First-principles data

Calculations on a sheet of NiBr2 with HSE06 yield a calculated width of the largest electronic gap close to E_F of 3.388 eV, a calculated occupied-unoccupied gap of 3.388 eV and a maximum atom-resolved spin moment of 1.597 μ_B.
Calculations on a 2D slab of monoclinic ordered Sb₂Se₁.₅Te₁.₅ in P2/m, No. 10 (1L) with r²SCAN+rVV10 yield an electron affinity χ of 4.75 eV.
With r2SCAN, we obtain for a Mg dopant on a Zn site (site 1 of 3) in monoclinic ordered Cd₀.₂₅Zn₀.₇₅O in Pm, No. 6 (1 out of 12) a ΔE_sub of -2.54 eV.
Calculations on the (111) surface of Co3Al in Pm-3m (8.1 Å film) with PBE yield a net magnetic moment μ of 1.03 μB per atom.
Calculations on rhombohedral lithium bismuthate in R3̄, No. 148 with r²SCAN+D4 yield a formation energy per atom of -1.34 eV atom⁻¹.
Calculations on a neutral Mg vacancy (4-fold site) in Mg2Sn3O8 in P63mc (26-atom cell) with PBE yield a total magnetic moment per cell of 2 μ_B and a maximum atom-resolved spin moment of 0.496 μ_B.
Calculations on rhombohedral ordered Mg₀.₄Zn₀.₆O in R3m, No. 160 with PBE yield a calculated width of the largest electronic gap close to E_F of 1.341 eV and a calculated occupied-unoccupied gap of 1.341 eV. Experimentally, Mg0.4Zn0.6O (alloy, wurtzite, P63mc) has an optical gap of 4.35 eV (film, 298 K, direct-gap plot, excitonic edge, barrier layer, optical transmittance).
Calculations on a neutral vacant Al site (3-fold site) in monoclinic Al₂AsGa₂N₃ in Pm, No. 6 (32-atom simulation cell) with PBEsol yield a maximum displacement of a host atom from its unrelaxed position of 0.748 Å.
Calculations on a (111) slab of cubic In₃La in Pm3̄m, No. 221 (8.3 Å thick film) with vdW-DF-C09 (remark: doubtful: it includes the strain energy of another functional's geometry) yield a surface energy of 1.00 J/m^2.
With PBE, we obtain for a (0001) slab of trigonal GeSiTa in P3₂12, No. 153 (6.6 Å thick film) a surface energy of 2.05 J/m^2.
Calculations on the (001) surface of TiPt8 in I4/mmm (3.9 Å film) with PBE yield a surface energy of 2.02 J/m^2.
With LDA, we obtain for the (11-20) surface of PdGa2Al2Ge in R3m (8.6 Å film) a workfunction of 4.67 eV.
Calculations on a (110) slab of gold (with a thickness of about 13 Å) with PBEsol yield a workfunction of 5.11 eV.
Calculations on a neutral vacant W site (site 1 of 7) in monoclinic N₈TaW₇ in Pm, No. 6 (32-atom cell, chemical potentials of the pure elements) with PBEsol yield a ΔE_f of -2.01 eV.
Calculations on a (112̄0) slab of rhombohedral ordered ZnSe₀.₅Te₀.₅ in R3m, No. 160 (8.4 Å thick film) with PBE0@PBE yield a calculated smallest valence-to-conduction band gap at the same k-point of 3.199 eV. Measurements on bulk ZnSe0.5Te0.5 (alloy, F-43m) find a band gap of 2.3 eV.
With BLYP, we obtain for a Si dopant on a Ga site (next to 3 P and 1 Sb) in trigonal ordered GaP₀.₅Sb₀.₅ in P3m1, No. 156 (1 out of 18) a D(E) averaged from about 0.4 eV below to about 0.4 eV above E_F of 0.151 states/eV per atom.